First-principles data

- OH-terminated α-cristobalite SiO2(101) with 4.9 single Si-OH groups per nm², band of the O-H stretch of weakly hydrogen-bonded OH bonded to Si (the higher in wavenumber of 2 such; one mode per cell) at the reacting site before the step O-HfI3* + NH3 → O-HfI2(NH2)* + HI (earlier: HfI4 binds at O-H and loses I as HI), 1.6 nm² surface cell: rev-vdW-DF2 (remark: such values missed their lab check in r2SCAN+rVV10) harmonic normal-mode frequency 3645 1/cm